Simulation summary

## interstitial O2 in amorphous InGaZnO_x (In:Ga:Zn = 2:1:2)
HSE06 (relaxed in HSE06) results
remark: a learned potential made the glass; not checked against measurements, and a related check on crystals missed
standard deviation over sites beside voids of the effective correlation energy U: 0.16 eV

## interstitial O2 in a-InGaZnO4 (cooling rate 3 K/ps)
HSE06 (relaxed in HSE06) results
remark: a learned potential made the glass; not checked against measurements, and a related check on crystals missed
standard deviation over sites beside voids of the effective correlation energy U: 0.24 eV

## molecule of O2 occupying an interstice in an amorphous oxide of In and Zn in the atomic ratio 1:3
hybrid DFT (HSE06) results
remark: a learned potential made the glass; not checked against measurements, and a related check on crystals missed
standard deviation over sites beside voids of the effective correlation energy U: 0.39 eV

## an interstitial O2 molecule in amorphous In-Zn oxide (In:Zn = 1:5)
HISS results
remark: a learned potential made the glass; not checked against measurements, and a related check on crystals missed; the sites that gave a value needn't be typical
standard deviation over sites beside voids of the effective correlation energy U: 0.95 eV

## interstitial O2 in amorphous InGaZnO_x (In:Ga:Zn = 1:2:1)
DD-PBE0 results
remark: a learned potential made the glass; not checked against measurements, and a related check on crystals missed
standard deviation over sites beside voids of the effective correlation energy U: 0.36 eV

## interstitial O2 in amorphous InGaZnO_x (In:Ga:Zn = 4:1:1)
HISS results
remark: a learned potential made the glass; not checked against measurements, and a related check on crystals missed
standard deviation over sites beside voids of the effective correlation energy U: 0.39 eV